Q: What does r²SCAN give for α-iron?
A: The shear modulus is 66 GPa and the Young's modulus is 177 GPa.
As measured, it has a shear modulus of 81.4 GPa (polycrystal, 293 K, soft) and a Young's modulus of 211 GPa (bcc).

Task: estimate the r²SCAN result for monoclinic ZrNb2C2(11-1) (C2/c).
Answer: surface energy 2.25 J/m2

Task: estimate the HSE06 result for orthorhombic Rb2SiP2 (Ibam).
Answer: least direct HSE06 gap's slope with the logarithm of the volume -0.87 eV

Q: What does r2SCAN+U give for CaLaCrMoO6 (Pc)?
A: The largest atomic moment is 2.34 μB, the magnetisation is 0.10 T and the lead of parallel spins over the best other order is -63 meV per magnetic atom.